{"formula": "cubic CmO2", "sg": "Fm-3m, No. 225", "case": "Y-on-Cm substitution, on 1 of 8 sublattice sites", "xc": "r²SCAN", "total spin magnetic moment of the cell [μB]": 41, "largest single-site spin moment (m_max) [μB]": 5.865}
{"formula": "tetragonal LiCaUF8", "sg": "I-4, No. 82", "case": "Mo-on-U substitution, on 1 of 4 sublattice sites", "xc": "GGA-PBEsol", "total spin magnetic moment of the cell [μB]": 4, "largest single-site spin moment (m_max) [μB]": 0.857}
{"formula": "trigonal Ti3Si5C8", "sg": "P3m1, No. 156", "case": "P-on-C substitution (site 2 of 8), x_P = 3.12%", "xc": "mBEEF", "total spin magnetic moment of the cell [μB]": 1, "largest single-site spin moment (m_max) [μB]": 0.222}
{"formula": "beta-dialuminium titanium pentaoxide", "case": "Te-on-Al substitution, on 1 of 12 sublattice sites", "xc": "TASK", "total spin magnetic moment of the cell [μB]": 1, "largest single-site spin moment (m_max) [μB]": 0.775}
{"formula": "tetragonal Pd2Ni", "sg": "I4/mmm, No. 139", "case": "neutral H interstitial, simulation box of 27 atoms", "xc": "r²SCAN", "total spin magnetic moment of the cell [μB]": 14.57}
{"formula": "orthorhombic MgYGaS4", "sg": "Imma, No. 74", "case": "neutral Mg antisite on the Ga site, simulation box of 28 atoms", "xc": "r²SCAN", "remark": "doubtful", "total spin magnetic moment of the cell [μB]": 0.218, "largest single-site spin moment (m_max) [μB]": 0.033}
{"formula": "monoclinic Tl2PdHg2Cl8", "sg": "C2/m, No. 12", "case": "Cd-on-Tl substitution, on 1 of 4 sublattice sites", "xc": "HSE", "remark": "doubtful", "total spin magnetic moment of the cell [μB]": 1, "largest single-site spin moment (m_max) [μB]": 0.684}
{"formula": "trigonal lutetium oxysulphide", "sg": "P-3m1, No. 164", "case": "N-on-O substitution, on 1 of 12 sublattice sites", "xc": "GGA-PBEsol", "remark": "doubtful: the moment doesn't fit the electron count, so bands are partly filled on this k-mesh", "total spin magnetic moment of the cell [μB]": 0.860, "largest single-site spin moment (m_max) [μB]": 0.402}
{"formula": "triclinic In2Al5GeSb6", "sg": "P1, No. 1", "case": "dopants on nearby sites", "xc": "vdW-DF2", "remark": "doubtful", "total spin magnetic moment of the cell [μB]": 0.223, "largest single-site spin moment (m_max) [μB]": 0.041}
{"formula": "monoclinic KMgCuS2", "sg": "P2/c, No. 13", "case": "neutral Cu antisite on the Mg site, simulation box of 40 atoms", "xc": "LDA", "total spin magnetic moment of the cell [μB]": 0.994, "largest single-site spin moment (m_max) [μB]": 0.253}
{"formula": "orthorhombic ordered Ga0.75Al0.25P0.75Sb0.25", "sg": "Amm2, No. 38", "case": "Ti-on-Al substitution, on 1 of 4 sublattice sites", "xc": "r²SCAN", "total spin magnetic moment of the cell [μB]": 1, "largest single-site spin moment (m_max) [μB]": 0.756}
{"formula": "hexagonal potassium lithium sulphate", "sg": "P63, No. 173", "case": "P-on-O substitution (2-fold site), on 1 of 24 sublattice sites", "xc": "r²SCAN", "total spin magnetic moment of the cell [μB]": 1, "largest single-site spin moment (m_max) [μB]": 0.364}
{"formula": "alpha-PbO2-type germanium(IV) oxide", "case": "Na-on-Ge substitution, on 1 of 16 sublattice sites", "xc": "AM05", "total spin magnetic moment of the cell [μB]": 3, "largest single-site spin moment (m_max) [μB]": 0.405}
{"formula": "3R β-CuCNS", "sg": "R3m, No. 160", "case": "Fe-on-Cu substitution, on 1 of 8 sublattice sites", "xc": "r²SCAN", "total spin magnetic moment of the cell [μB]": 3, "largest single-site spin moment (m_max) [μB]": 2.473}
{"formula": "ZrGeO4", "sg": "I41/a", "case": "Mn substituting for Ge, 1 in 4", "xc": "r²SCAN+rVV10", "total spin magnetic moment of the cell [μB]": 3, "largest single-site spin moment (m_max) [μB]": 2.515}
{"formula": "tetragonal germanium disulphide", "sg": "I-42d, No. 122", "case": "Ir-on-Ge substitution, x_Ir = 10%", "xc": "DD-RSH-CAM", "total spin magnetic moment of the cell [μB]": 1, "largest single-site spin moment (m_max) [μB]": 0.542}
{"formula": "orthorhombic iron disilicide", "sg": "Cmce, No. 64", "case": "Be-on-Si substitution (site 1 of 2), x_Be = 3.12%", "xc": "r²SCAN", "remark": "doubtful: the moment doesn't fit the electron count, so bands are partly filled on this k-mesh", "total spin magnetic moment of the cell [μB]": 1.496, "largest single-site spin moment (m_max) [μB]": 1.227}
{"formula": "WSTe", "case": "Bi-on-Te substitution in a sheet, on 1 of 12 sublattice sites", "xc": "TM", "total spin magnetic moment of the cell [μB]": 1, "largest single-site spin moment (m_max) [μB]": 0.172}
{"formula": "tetragonal In4NAs3", "sg": "P-4m2, No. 115", "case": "neutral interstitial N, simulation box of 32 atoms", "xc": "r²SCAN+rVV10", "total spin magnetic moment of the cell [μB]": 0.926, "largest single-site spin moment (m_max) [μB]": 0.208}
{"formula": "rhombohedral Ca2AsI", "sg": "R-3m, No. 166", "case": "neutral interstitial I, simulation box of 28 atoms", "xc": "LDA", "total spin magnetic moment of the cell [μB]": 1, "largest single-site spin moment (m_max) [μB]": 0.272}
{"formula": "ordered Zr0.25Ti0.75Se2", "case": "neutral vacancy on the Ti sublattice in a sheet, simulation box of 36 atoms", "xc": "r²SCAN+rVV10", "remark": "doubtful: the moment doesn't fit the electron count, so bands are partly filled on this k-mesh", "total spin magnetic moment of the cell [μB]": 1.5, "largest single-site spin moment (m_max) [μB]": 0.397}
{"formula": "Ga4Al2N5P", "sg": "Cm", "case": "neutral Ga vacancy (site 1 of 4), 36-atom cell", "xc": "PBEsol+SOC", "remark": "doubtful", "total spin magnetic moment of the cell [μB]": 1}
{"formula": "tetragonal ordered In0.75Ga0.25As", "sg": "P-4m2, No. 115", "case": "neutral interstitial As, simulation box of 32 atoms", "xc": "HSE", "remark": "doubtful", "total spin magnetic moment of the cell [μB]": 1}
{"formula": "monoclinic BaMnAs2O8", "sg": "C2/m, No. 12", "case": "neutral vacancy on the As sublattice, simulation box of 36 atoms", "xc": "GGA-PBEsol", "remark": "not the ground state", "total spin magnetic moment of the cell [μB]": 8, "largest single-site spin moment (m_max) [μB]": 2.561}
{"formula": "trigonal Ge3Zr2TiO9", "sg": "P3, No. 143", "case": "Ga-on-Ge substitution (site 2 of 3), on 1 of 9 sublattice sites", "xc": "r²SCAN", "total spin magnetic moment of the cell [μB]": 1, "largest single-site spin moment (m_max) [μB]": 0.217}
{"formula": "Sr2HgO2Br2", "sg": "C2/m", "case": "neutral Hg vacancy, 28-atom cell", "xc": "r²SCAN+rVV10", "total spin magnetic moment of the cell [μB]": 2, "largest single-site spin moment (m_max) [μB]": 0.873}
{"formula": "orthorhombic InCdBr3", "sg": "Pnma, No. 62", "case": "S-on-Br substitution (2-fold site), on 1 of 24 sublattice sites", "xc": "r²SCAN", "total spin magnetic moment of the cell [μB]": 1, "largest single-site spin moment (m_max) [μB]": 0.260}
{"formula": "trigonal IrCoNiAl3", "sg": "P3m1, No. 156", "case": "Ru-on-Ni substitution, on 1 of 6 sublattice sites", "xc": "MS-B86bl", "remark": "doubtful", "total spin magnetic moment of the cell [μB]": 6.427}
{"formula": "orthorhombic CsB2TaO6", "sg": "Pmn21, No. 31", "case": "Hf-on-Ta substitution, on 1 of 4 sublattice sites", "xc": "BEEF-vdW", "total spin magnetic moment of the cell [μB]": 1, "largest single-site spin moment (m_max) [μB]": 0.583}
{"formula": "rhombohedral caesium nickel fluoride", "sg": "R3m, No. 160", "case": "Mn-on-Ni substitution (site 1 of 2), on 1 of 6 sublattice sites", "xc": "r²SCAN", "total spin magnetic moment of the cell [μB]": 7, "largest single-site spin moment (m_max) [μB]": 4.388}
{"formula": "KVCl6", "sg": "F-43m", "case": "W substituting for V, 1 in 4", "xc": "GGA-PBEsol", "total spin magnetic moment of the cell [μB]": 1, "largest single-site spin moment (m_max) [μB]": 0.273}
{"formula": "tetragonal ordered Mg0.4Zn0.6S0.8Se0.2", "sg": "I-4m2, No. 119", "case": "P-on-S substitution (next to 4 Zn), on 1 of 12 sublattice sites", "xc": "r²SCAN", "total spin magnetic moment of the cell [μB]": 1, "largest single-site spin moment (m_max) [μB]": 0.335}